Computed values

[DFT-PBEsol] zinc-blende CdTe in F-43m: CBM effective mass = 0.05 m_0 [experimental value: electron mass = 0.0963 m_e]